DFT results

With DFT (r2SCAN), we obtain for C on Si's site next to interstitial N in diamond cubic Si in Fd-3m (charge 0, C1 symmetry, atom: the defect's N, with 3 Si as neighbours) a highest local vibrational mode (LVM) frequency with only this atom allowed to move of 759 cm-1, an Einstein wavenumber along the intermediate principal axis (all other atoms fixed) of 675 cm-1 and a lowest principal Einstein frequency of the atom with the rest of the lattice held fixed of 293 cm-1.